1. BaPbO3(110) grown on CaCrO4(110): r2SCAN+rVV10 work of separation 0.83 J/m2, d_min (film–substrate) 2.20 Å, interfacial dipole -1.08 eV